{"formula": "elementary step WF₆* + * → WF₅* + F* on tetragonal WSi₂(112) with Si termination", "xc": "harmonic transition-state theory on rev-vdW-DF2", "remark": "this method missed its lab check on barriers; the saddle is mainly another motion than the bond's breaking", "log10(k1/s⁻¹), forward step, T = 200 °C": 10.7, "log10(k1/s⁻¹), forward step, T = 300 °C": 10.9, "log10(k1/s⁻¹), forward step, T = 400 °C": 11.0, "log10 of the backward rate constant in site⁻¹ s⁻¹ at 300 °C and unit coverages": 0.4, "log10 of the reaction probability per gas-surface collision at 300 °C": 0.0}
{"formula": "GaN", "sg": "#186", "case": "(101̄0) IDB*, spacing between periodic images d = 30 Å", "xc": "HSE06 on r²SCAN geometries", "remark": "not checked against measurements", "theoretical band gap of the perfect crystal [eV]": 3.214}
{"formula": "RuAl", "sg": "#221", "case": "hafnium-for-aluminum substitution (Hf_Al)", "xc": "r2SCAN", "remark": "not checked against measurements", "formation energy relative to the most stable Hf site in the extreme Ru-rich limit, where a native defect has zero formation energy [eV]": 0.00, "formation energy relative to the most stable Hf site in the extreme Al-rich limit, where a native defect has zero formation energy [eV]": 0.00, "relative formation energy of Hf (most stable site = 0) at chemical potentials midway between the two limits [eV]": 0.00}
{"formula": "surface step CH₃CHO* + O* → CH₃CO* + OH* on the (110) face of molybdenum", "xc": "rev-vdW-DF2", "remark": "a lower path, on which other bonds change too, may exist", "length of the breaking C-H bond in the transition state [Å]": 1.54, "H–O distance in the transition state, forming bond [Å]": 1.22, "ν_imag of the transition state (magnitude, slab frozen) [cm⁻¹]": 1389, "net adsorbate charge at the transition state from Bader analysis [e]": -1.85, "zero-point vibrational energy correction to the forward reaction barrier [eV]": -0.11}